Simulation summary

At the revTPSS level, Ta3Cr2Mn (space group Cmmm, no. 65) shows a density of states within about 0.4 eV of the Fermi level of 0.833 states/eV per atom.
According to r2SCAN, a neutral Ca vacancy (V_{Ca}) in CaYAgCu (space group F-43m, no. 216) (32 atoms per supercell) has a density of states within about 0.4 eV of the Fermi level of 0.707 states/eV per atom.